First-principles data

formula	case	method	remark	interlayer binding energy (per interface) [meV/Å²]	electrostatic potential step (vacuum above minus below) [mV]	out-of-plane 2D polarization (positive upward) [pC/m]
5-layer stack of MoS2 in AbA BcB AbA BaB CbC stacking	stacking order: bottom → top, anions: uppercase	r²SCAN+rVV10	not checked against measurements	22.19	56.6	0.501